First-principles data

Compound & Symmetry & Case & Theory & Remark & Surface energy [J/m2] \\
\hline
Ca3AgGa3Sn2(10-10) surface & P-62m & 18.8 Å film & MS-B86bl & doubtful: it includes the strain energy of another functional's geometry & 0.74 \\
InTaO4(100) surface & Cmmm & 10.1 Å film & PBEsol & - & 2.34 \\
SrHg3(0001) surface & P6_3/mmc & 5.1 Å film & PBEsol & - & 0.55 \\
Co3Pt(100) surface & I4/mmm & 7.2 Å film & HSE06 & doubtful: it includes the strain energy of another functional's geometry & 1.62 \\